fcc aluminium, (111) face, 6.9 Å film; DFT (LDA) (remark: doubtful); average DOS within approximately ±0.2 eV of the Fermi level: 0.353 states/eV per atom